{"formula": "Ga3PAs2", "sg": "P3m1", "case": "(11-20) surface, 3.9 Å film", "xc": "PBE0@PBE", "calculated E_g [eV]": 3.05}
{"formula": "Ge2SiN4", "sg": "P21/m", "xc": "DFT-LDA", "unit cell dimension a [Å]": 7.853, "cell length b [Å]": 3.013, "lattice parameter c [Å]": 7.884, "mass density [g/cm^3]": 4.693, "⟨d_NN⟩ [Å]": 1.772, "conventional unit-cell parameter β [degrees]": 119.5}
{"formula": "(010) alpha-gallium surface", "case": "d_slab = 11.6 Å", "xc": "DFT-LDA", "remark": "doubtful: it includes the strain energy of another functional's geometry", "E_surf [J/m2]": 1.13, "expt.": "Ga (Cmce): mean surface energy = 0.767 J/m² (283 to 293 K)"}
{"formula": "cubic WSBr", "sg": "F-43m, #216", "case": "rhenium atom occupying a tungsten lattice site, 1 in every 8 substituted", "xc": "HSE", "remark": "doubtful", "total spin moment per cell [Bohr magnetons]": 0.000, "largest local spin magnetic moment μ_spin [Bohr magnetons]": 0.000}
{"formula": "SnGeO4", "sg": "P21/c", "case": "(001) surface, 9.8 Å film", "xc": "RPBE", "IP [eV]": 7.23}
{"formula": "(11-20) rhombohedral CdSiN2 surface", "sg": "R3m, #160", "case": "d_slab = 9.5 Å", "xc": "WC", "E_vac − E_CBM [eV]": 4.75}
{"formula": "(100) monoclinic silver surface", "sg": "C2/m, #12", "case": "d_slab = 7.3 Å", "xc": "GGA-PBE", "work function φ [eV]": 4.21, "expt.": "Ag (Fm-3m): work function = 4.6 eV ((100) face)"}
{"formula": "hexagonal boron arsenide", "sg": "P6_3/mmc, #194", "xc": "r²SCAN+rVV10", "ΔH_f [eV/atom]": 0.31}
{"formula": "orthorhombic FeCoNi", "sg": "Imm2, #44", "xc": "r²SCAN", "mean density of states in a window of roughly ±0.2 eV centred on E_F [states/eV per atom]": 0.796, "Fermi velocity averaged over the Fermi surface [10⁵ m/s]": 3.170, "spin polarization around the Fermi energy [%]": -68.25, "largest local spin magnetic moment μ_spin [Bohr magnetons]": 2.858}
{"formula": "tetragonal LaNiSi", "sg": "I4_1md, #109", "case": "neutral nickel vacancy defect, calculated in a cell of 30 atoms", "xc": "GGA-PBE", "average nearest-neighbor outward relaxation at the defect site [Å]": 0.160, "largest host-atom relaxation distance [Å]": 0.161}
{"formula": "(100) tetragonal ordered Hf0.5Ti0.5N surface", "sg": "P4/nmm, #129", "case": "d_slab = 9.4 Å", "xc": "rev-vdW-DF2", "remark": "doubtful: it includes the strain energy of another functional's geometry", "E_surf [J/m2]": 2.95}
{"formula": "(11-20) trigonal GePb3C3Sn surface", "sg": "P3m1, #156", "case": "d_slab = 5.9 Å", "xc": "r²SCAN+rVV10", "remark": "doubtful: it includes the strain energy of another functional's geometry", "E_surf [J/m2]": 0.35}
{"formula": "Rb2CaH4", "case": "film with its surfaces parallel to the (001) planes, approximately 15 Å thick, with Cl on the outermost H sites", "xc": "GGA-PBEsol", "calculated direct band gap [eV]": 3.693}
{"formula": "(11-20) trigonal ordered HgSe0.5Te0.5 surface", "sg": "P3m1, #156", "case": "d_slab = 6.7 Å", "xc": "HSE", "calculated direct band gap [eV]": 1.749}
{"formula": "CuPt-ordered InGaP2", "sg": "R3m", "case": "(11-20) surface, 4.1 Å film", "xc": "GGA-PBE", "E_vac − E_CBM [eV]": 3.62}
{"formula": "tungsten mononitride", "case": "film with its surfaces parallel to the (11-20) planes, approximately 7 Å thick, with Mo on the outermost W sites", "xc": "vdW-DF-cx", "calculated E_g [eV]": 0.00}
{"formula": "hexagonal Hf2Ti2AlN3", "sg": "P6_3/mmc, #194", "xc": "RPBE", "remark": "doubtful: it includes the strain energy of another functional's geometry", "ΔH_f [eV/atom]": -1.25}
{"formula": "hexagonal La3CuGeSe7", "sg": "P6_3, #173", "case": "neutral copper on the selenium site (site 1 of 3), calculated in a cell of 24 atoms", "xc": "PBE+D3(BJ)", "total spin moment per cell [Bohr magnetons]": 0.996, "largest local spin magnetic moment μ_spin [Bohr magnetons]": 0.088}
{"formula": "Ge3SSeTe", "sg": "P3m1", "case": "neutral Te-on-Se antisite, 24-atom cell, from the pure elements", "xc": "DFT-LDA", "remark": "doubtful: it includes the strain energy of another functional's geometry", "E_f [eV]": 0.40}
{"formula": "monoclinic InAl2N3", "sg": "Cm, #8", "xc": "HSE", "calculated largest spacing between adjacent energy levels near the Fermi level [eV]": 3.279, "calculated energy gap between occupied and unoccupied states [eV]": 3.279}
{"formula": "ZrSeS2", "case": "vanadium atom occupying a zirconium lattice site (next to 4 S and 4 Se) in a sheet, 1 in every 8 substituted", "xc": "WC", "remark": "doubtful", "E_vac − E_CBM [eV]": 4.84}
{"formula": "tetragonal Pb4SnS5", "sg": "I4/mmm, #139", "case": "bismuth atom occupying a lead lattice site (site 2 of 2), with 25% bismuth", "xc": "GGA-PBEsol", "unit cell dimension a [Å]": 4.164, "lattice parameter c [Å]": 29.13, "average of the 6 shortest interatomic distances from the doping site [Å]": 2.914, "atomic volume change ΔΩ/Ω_0 [%]": -0.089}
{"formula": "monoclinic Hf2SiGeO8", "sg": "Cm, #8", "xc": "GGA-PBEsol", "remark": "doubtful: it includes the strain energy of another functional's geometry", "ΔH_f [eV/atom]": -2.74}
{"formula": "(100) orthorhombic TiGaSb surface", "sg": "Fdd2, #43", "case": "d_slab = 5.3 Å", "xc": "MACE-MPA-0 (machine-learned potential)", "E_surf [J/m2]": 0.61}
{"formula": "(11-20) trigonal GdY2N3 surface", "sg": "P-3m1, #164", "case": "d_slab = 5.2 Å", "xc": "GGA-PBEsol", "largest local spin magnetic moment μ_spin [Bohr magnetons]": 6.833}
{"formula": "Hf2VSe6", "case": "2D form", "xc": "DFT-LDA", "magnetization M [Bohr magnetons per atom]": 0.13}
{"formula": "hexagonal ReB2", "sg": "P63/mmc", "case": "neutral O interstitial, 54-atom cell, Re-rich", "xc": "r²SCAN", "E_f [eV]": 3.00}
{"formula": "Y2Sc2AlN5", "sg": "R-3m", "xc": "GGA-PBEsol", "unit cell dimension a [Å]": 3.233, "lattice parameter c [Å]": 39.23}
{"formula": "trigonal SnSi5C6", "sg": "P3m1, #156", "case": "neutral tin vacancy defect, relative to the pure elements, supercell of 48 atoms", "xc": "vdW-DF", "remark": "doubtful: it includes the strain energy of another functional's geometry", "E_f [eV]": 1.95}
{"formula": "cubic ThPdSn", "sg": "F-43m, #216", "xc": "GGA-PBEsol", "mean atomic volume [Å³/atom]": 25.2}
{"formula": "(11-20) rhombohedral CuZn surface", "sg": "R-3m, #166", "case": "d_slab = 7.8 Å", "xc": "DFT-LDA", "⟨d_NN⟩ [Å]": 2.455, "vertical distance between the film's topmost and bottommost nuclei [Å]": 6.376, "closest atom–atom distance [Å]": 2.401}
{"formula": "trigonal Si3Ge2Sn", "sg": "P3m1, #156", "xc": "GGA-PBEsol", "ΔH_f [eV/atom]": 0.09}